Crystal & Symmetry & System & Functional & Remark & Quadrupolar coupling constant C$_{Q}$ of ¹¹⁵In [MHz] & net spin within the atom's Voronoi cell [electrons] \\
\hline
InGaZnO4 & P2/m & Ag on Ga's site, Ga and Zn ordered in rows, charge -1, spin 1/2, about Cs symmetry, nucleus: In with 6 O at 2.16 to 2.23 Å, 3.68 Å from the atom with the most spin & PBEsol on HSE06 geometries & - & 186 & 0.000 \\
c-indium(III) oxide & - & nearest-neighbor V$_\text{In}$–Ti$_\text{In}$ pair, charge -1, spin 1/2, on the In site with 6 O at a mean 2.18 Å and the In site with 6 O at a mean 2.19 Å, about C1 symmetry, nucleus: In with 6 O at 2.11 to 2.23 Å, 2.23 Å from the atom with the most spin & DD-PBE0 on HSE06 geometries & this charge is never the stable one & 158 & -0.006 \\